First-principles data

PBEsol run on Ti48W12N40 in amorphous form, melted and then quenched (remark: a learned potential made the glass) finished: characteristic distance from W to its nearest W neighbour = 2.67 Å, typical distance from W to its nearest N neighbor = 2.03 Å, typical distance from W to its nearest Ti neighbor = 2.70 Å, characteristic distance from N to its nearest N neighbour = 2.73 Å, typical distance from N to its nearest Ti neighbor = 1.99 Å, characteristic distance from Ti to its nearest Ti neighbour = 2.73 Å